Calculated properties

crystal; symmetry; case; functional; remark; average outward relaxation of the first-neighbor shell around the defect [Å]; largest host-atom relaxation distance [Å]
InNiGe; F4̄3m, cubic; neutral Ge-on-In antisite (Ge(In)), 24 atoms per supercell; r²SCAN; -; -0.155; 0.155
YV₄Fe₈; I4/mmm, tetragonal; neutral vacant Fe site (Va(Fe)) (site 2 of 2), 26 atoms per supercell; PBEsol; doubtful; -0.004; 0.090
Si₂CGe; Cmm2, orthorhombic; neutral vacant Ge site (Va(Ge)) (site 2 of 2), 32 atoms per supercell; r²SCAN; -; -0.489; 1.624
Mg₃CdZn₂O₆; C222, orthorhombic; neutral Cd-on-Zn antisite (Cd(Zn)), 24 atoms per supercell; r²SCAN; -; 0.165; 0.181
Ca₂MgPt₄Si₃; P4̄m2, tetragonal; neutral Si-on-Pt antisite (Si(Pt)) (site 2 of 3), 30 atoms per supercell; r²SCAN; -; 0.022; 0.043
La₂Pt₃InSi₄; P4̄m2, tetragonal; neutral vacant La site (Va(La)), 30 atoms per supercell; r²SCAN; -; -0.026; 0.140
CoPdNi10; Imm2; neutral Pd-on-Ni antisite (site 6 of 7), 36-atom cell; r²SCAN; -; 0.052; 0.065
W3Ge; Pm-3n; neutral Ge-on-W antisite, 32-atom cell; r²SCAN; -; 0.016; 0.065
MgAg₃ZnGa; P2₁/m, monoclinic; neutral Ga-on-Zn antisite (Ga(Zn)), 36 atoms per supercell; r²SCAN; -; 0.022; 0.055
Cu₃Sn; I4/mmm, tetragonal; neutral vacant Sn site (Va(Sn)), 32 atoms per supercell; r²SCAN; -; -0.104; 0.151
SnGe2Te3; P3m1; neutral Ge vacancy (site 1 of 2), 24-atom cell; r2SCAN+rVV10; -; 0.025; 0.440
La4InGe; P21/m; neutral La vacancy (next to 2 Ge and 1 In), 24-atom cell; r²SCAN; -; -0.161; 1.294
Mg₁₄AgIn; P4/mmm, tetragonal; neutral vacant Mg site (Va(Mg)) (site 5 of 5), 32 atoms per supercell; r²SCAN; -; -0.031; 0.186
HfZrMoIr; F4̄3m, cubic; neutral vacant Ir site (Va(Ir)), 32 atoms per supercell; r²SCAN; -; -0.011; 0.043
CrB2; P63/mmc; neutral Cr vacancy, 48-atom cell; r²SCAN; -; -0.029; 0.070
La₂PtPdP₂; P6̄m2, hexagonal; neutral vacant La site (Va(La)), 24 atoms per supercell; r²SCAN; -; -0.009; 0.058